Formula, Symmetry, Case, Theory, Result
LiBiF4, I41/a, "(1 1 2)-oriented surface, F termination above 2 F", r²SCAN, Δz of surface F (positive away from the slab center) -0.07 angstrom
La5Ge3, P63/mcm, "(0001)-oriented surface, half a plane of La termination above La3Ge3", r²SCAN, Δz of surface La (positive away from the slab center) -0.15 angstrom
Na2ZrGe2O7, P-1, "(1 -1 0)-oriented surface, O termination above O", r²SCAN, Δz of surface O (positive away from the slab center) -0.64 angstrom
Ba5Bi3O, I4/mcm, "(1 0 1)-oriented surface, half a plane of Ba termination above Bi, pattern: 1 of 2 that end so", r²SCAN+rVV10, Δz of surface Ba (positive away from the slab center) -0.35 angstrom
Ti2MnFe, Fm-3m, "(1 1 0)-oriented surface, Ti2MnFe termination above Ti2MnFe", r²SCAN, Δz of surface Ti (positive away from the slab center) 0.05 angstrom; Δz of surface Mn (positive away from the slab center) -0.04 angstrom; Δz of surface Fe (positive away from the slab center) -0.23 angstrom
K2RuCl6, C2/m, "(1 0 0)-oriented surface, Cl termination above K", r²SCAN+rVV10, Δz of surface Cl (positive away from the slab center) -0.03 angstrom
ZnGa4As4S, R3m, "(11-20) surface, ending in ZnGa4As4S over ZnGa4As4S", r²SCAN, Δz of surface Zn (positive away from the slab center) -0.59 angstrom; Δz of surface Ga (positive away from the slab center) -0.42 angstrom; Δz of surface As (positive away from the slab center) 0.28 angstrom; Δz of surface S (positive away from the slab center) -0.15 angstrom
L12 TiPt3, -, "(1 0 0)-oriented surface, half a plane of Pt termination above TiPt", r²SCAN, Δz of surface Pt (positive away from the slab center) -0.30 angstrom
MgGaF5, C2221, "(010) surface, ending in half a plane of F over Ga", r²SCAN, Δz of surface F (positive away from the slab center) 0.30 angstrom
hexagonal C40 TiSi2, -, "(0001)-oriented surface, TiSi2 termination above TiSi2", r²SCAN, Δz of surface Ti (positive away from the slab center) 0.02 angstrom; Δz of surface Si (positive away from the slab center) -0.05 angstrom
HfP2, Pnma, "(2 1 0)-oriented surface, Hf termination above 2 P", r²SCAN, Δz of surface Hf (positive away from the slab center) -0.33 angstrom
RuAl2, I4/mmm, "(1 1 0)-oriented surface, RuAl2 termination above RuAl2", r²SCAN, Δz of surface Al (positive away from the slab center) 0.03 angstrom; Δz of surface Ru (positive away from the slab center) -0.09 angstrom